Simulation summary

When neutral Cu at an interstitial site in rhombohedral aluminum carbide (28-atom simulation cell) is calculated with DFT (PBE) (remark: doubtful), the net spin moment of the cell is 0.097 μB and the largest spin moment on one atom is 0.002 μB.
We ran DFT (PBE) on a Se atom occupying a Cl lattice site in rocksalt sodium chloride (1 out of 16) and found that its net spin moment of the cell is 0.996 μB and its largest spin moment on one atom is 0.477 μB.
When a Bi atom occupying a Se lattice site (site 3 of 3) in tungsten sulfoselenide (P3m1, No. 156) (dopant: Bi, 16.7%) is calculated with hybrid DFT (HSE06) (remark: doubtful), the net spin moment of the cell is 0.375 μB and the largest spin moment on one atom is 0.388 μB.
We ran r²SCAN+D4 on a neutral vacant Mg site (site 2 of 3) in Mg3Zn4O7 (R3m, No. 160) (42-atom simulation cell) (remark: doubtful: the moment doesn't fit the electron count, so bands are partly filled on this k-mesh) and found that its net spin moment of the cell is 1.845 μB and its largest spin moment on one atom is 0.397 μB.
When a neutral vacant Sc site (site 2 of 3) in Sc5AlN6 (P2/m, No. 10) (24-atom simulation cell) is calculated with SCAN (remark: doubtful: the moment doesn't fit the electron count, so bands are partly filled on this k-mesh), the net spin moment of the cell is 1.951 μB and the largest spin moment on one atom is 0.461 μB.
When a Na atom occupying a Mg lattice site in Mg2CoO4 (Fd-3m, No. 227) (1 out of 8) is calculated with DFT (r2SCAN) (remark: doubtful), the net spin moment of the cell is 0.002 μB and the largest spin moment on one atom is 3.127 μB.
When neutral interstitial Mn in ilmenite-type manganese metastannate (R-3, No. 148) (40-atom simulation cell) is calculated with AM05, the net spin moment of the cell is 4.926 μB and the largest spin moment on one atom is 4.396 μB.
When a neutral Ga vacancy (site 2 of 3) in InGa5N6 (R3) (24-atom cell) is calculated with DFT (PBEsol), the net spin moment of the cell is 3.002 μB and the largest spin moment on one atom is 0.504 μB.
When a neutral vacant Zr site in polar orthorhombic zirconia (24-atom simulation cell) is calculated with DFT (LDA), the net spin moment of the cell is 4 μB and the largest spin moment on one atom is 0.874 μB.
We ran DFT (r2SCAN) on neutral H at an interstitial site in HfZrTiGeO8 (I-4, No. 82) (24-atom simulation cell) (remark: doubtful) and found that its net spin moment of the cell is 0.046 μB and its largest spin moment on one atom is 0.455 μB.
We ran hybrid DFT (HSE06) on an As atom occupying a Se lattice site (next to 3 Mo) in WMoSe4 (P-6m2, No. 187) (1 out of 16) (remark: doubtful) and found that its net spin moment of the cell is 0.500 μB and its largest spin moment on one atom is 0.149 μB.
We ran DFT (PBE) on a neutral vacant P site (next to 1 Al and 3 Ga) in GaAlP2 (R3m, No. 160) (28-atom simulation cell) (remark: doubtful) and found that its net spin moment of the cell is 0.971 μB.